Within LAK on r²SCAN geometries, an O atom (bonded to 1 In and 2 Ga at 1.88 to 2.19 Å) in amorphous In-Ga-Zn oxide (In:Ga:Zn = 2:3:1) (defect-free, quenched sample 4) (remark: such values missed their lab check; a learned potential made the glass) is found to have a ¹⁷O QCC (C_Q) of 5.76 MHz.
An O atom (neighbours Zn at 1.98 Å (which has 4 O), Zn at 2.05 Å (4 O), Zn at 2.05 Å (4 O), In at 2.22 Å (5 O); 2.46 Å from the defect) at an O vacancy (charge +2; the missing O was bonded to 1 In and 3 Zn; nearest metals Zn at 2.2 Å, In at 2.3 Å, Zn at 2.3 Å, Zn at 2.5 Å and Zn at 3.3 Å) in indium zinc oxide (amorphous, 1 In per 5 Zn) was studied in HSE06 on r²SCAN geometries (remark: such values missed their lab check; a learned potential made the glass), where its ¹⁷O QCC (C_Q) equals -1.40 MHz and its asymmetry parameter η of the electric field gradient tensor equals 0.61.
Within r²SCAN with semicore states, an O atom (bonded to 2 In and 2 Zn at 1.96 to 2.39 Å) in indium zinc oxide (amorphous, 5 In per 1 Zn) (defect-free quenched configuration #4) (remark: such values missed their lab check; a learned potential made the glass; the sign means little, as η is near 1) is found to have a ¹⁷O QCC (C_Q) of 1.50 MHz.
An O atom (bonded to 3 In; 3.29 Å from the defect) at interstitial H (charge -1; as H on metal; nearest metals In at 1.9 Å, In at 2.0 Å, In at 2.8 Å, In at 3.3 Å and In at 3.6 Å) in non-crystalline In2O3 was studied in HSE06 on r²SCAN geometries (remark: such values missed their lab check; a learned potential made the glass; usually not the lowest form at this charge), where its ¹⁷O QCC (C_Q) equals 5.56 MHz.